Computed values

Q: What does DD-PBE0 on HSE06 geometries give for a vacancy on the aluminum sublattice adjacent to a vacancy on the oxygen sublattice (V_Al–V_O) in theta-Al2O3 (charge 0, spin 1/2, on the Al site with 4 O at a mean 1.77 Å and the O site with 3 Al at a mean 1.83 Å, about Cs symmetry, nucleus: Al with 6 O at 1.85 to 2.04 Å, 1.89 Å from the atom with the most spin, mean of 2 alike)?
A: The quadrupole coupling eQVzz/h of ²⁷Al is 3.49 MHz and the net spin on the atom (in its Voronoi cell) is -0.005 electrons.